First-principles data

When CsSrTlI$_{6}$ [P312, #149] (on the lattice of CsSrInI6) is calculated with DFT-PBEsol (remark: doubtful), the average high-frequency dielectric constant is 4.002 and the directionally averaged long-wavelength refractive index is 2.000. We ran GAM on YTi2TaO8 [I-4m2] and found that its average high-frequency dielectric constant is 5.166, its directionally averaged long-wavelength refractive index is 2.273 and its optical anisotropy Δn (n$_{e}$ − n$_{o}$) is 0.229.